DFT-PBEsol run on grain boundary diffusion of Fe along the Σ7 (321)[-111] symmetric tilt boundary in fcc Al (remark: the same calculation in r2SCAN missed its lab check) finished: migration barrier of the Fe interstitial or interstitialcy (along [-111]) = 1.38 eV, migration barrier of the Fe interstitial or interstitialcy (along [1-45]) = 1.38 eV